Crystal; Symmetry; Theory; Fermi-level density of states [per eV per atom]
HfTiN; Cmmm; DFT-r2SCAN; 0.42